First-principles data

Task: estimate the non-SCC DFTB (tight binding) result for a (110) slab of stishovite (SiO$_2$) [P4$_2$/mnm, tetragonal] (8.8 Å thick film).
Answer: surface energy 0.68 J/m2
In experiments on SiO2 (phase not stated), the mean surface energy is 0.287 J/m².

Q: What does GGA-PBE give for a tetragonal TiTaRu$_2$(110) slab [P4/mmm, tetragonal] (4.3 Å thick film) (remark: doubtful: it includes the strain energy of another functional's geometry)?
A: The surface energy is 2.20 J/m2.

Task: estimate the vdW-DF result for an orthorhombic Co$_2$Pd(100) slab [Immm, orthorhombic] (5.2 Å thick film) (remark: doubtful: it includes the strain energy of another functional's geometry).
Answer: surface energy 1.90 J/m2

Task: estimate the GGA-PBEsol result for a B1 MgSe(110) slab (5.8 Å thick film) (remark: doubtful: it includes the strain energy of another functional's geometry).
Answer: surface energy 1.07 J/m2